| Crystal | Case | Method | Remark | Intensity-weighted average harmonic wavenumber [1/cm] | Harmonic freq. (deuterated, H → D) [1/cm] |
|---|---|---|---|---|---|
| Si(110) slab with H atoms on the remaining surface sites | band of the bend of SiH bonded to Ge and two Si (2 modes per cell) at the reacting site before the step SiH2Cl* → SiH* + HCl(g) (at two bonded surface atoms (Ge-SiH2Cl and Ge-H)), 1.3 nm² cell | r²SCAN+rVV10 | - | 626 | 470 |
| amorphous SiO2 with a surface OH density of 4.1 nm⁻² | band of the antisymmetric deformation of CH3 bonded to N (mixed with the umbrella of CH3 bonded to N; 8 modes per cell) at the reacting site before the step O-H* + O-Hf(C5H5)(NMe2)2* → (O)2Hf(C5H5)(NMe2)* + HNMe2 (earlier: HfCp(NMe2)3 binds at O-H and loses NMe2 as HNMe2), 1.5 nm² cell | r²SCAN+rVV10 | such values missed their lab check in r2SCAN+rVV10; one small patch, and a learned potential made the glass | 1478 | 1062 |